Computed values

We ran r2SCAN on an In atom (bonded to 5 O; 3.37 Å from the defect) at interstitial H (charge -1; as a hydroxyl; nearest metals Zn at 2.4 Å, In at 2.6 Å, In at 3.0 Å, Ga at 3.2 Å and Ga at 3.2 Å) in amorphous InGaZnO₄ with a low mass density of 5.24 g cm⁻³ (remark: such values missed their lab check, which had only other elements; a learned potential made the glass; metals trap two of the electrons, and in HSE06 such forms are almost never as stable as charge +1; includes a lasting rearrangement of the glass) and found that its ¹¹⁵In quadrupole coupling C_Q (eQV_zz/h) is 238 MHz and its quadrupolar asymmetry parameter ηQ is 0.62.
When an In atom (bonded to 6 O; 3.66 Å from the defect) at interstitial H (charge -1; as H on metal; nearest metals In at 1.8 Å, In at 2.0 Å, Ga at 3.3 Å, Ga at 3.4 Å and Ga at 3.5 Å) in amorphous In-Ga oxide (In:Ga = 3:1) is calculated with LAK on r²SCAN geometries (remark: such values missed their lab check, which had only other elements; a learned potential made the glass; usually not the lowest form at this charge; includes a lasting rearrangement of the glass), the ¹¹⁵In quadrupole coupling C_Q (eQV_zz/h) is 186 MHz.